DFT results

[r2SCAN+rVV10] Ca₂Mg₂CuP₃ (#187): density = 2.89 g/cm³, cohesive energy = 3.76 eV/atom
[DFT (PBE)] H₃C–Si(NH)–O–Si(O)–OCH₃ dimer under +1.5% strain: strain and crowding energy = 1.24 eV per dimer, ionisation energy = 3.68 eV
[r2SCAN+rVV10] Ruddlesden-Popper barium orthoplumbate: magnetic moment = 0.00 μB per atom
[DFT (r2SCAN)] disodium thiosulfate (#62): calculated least direct gap = 4.84 eV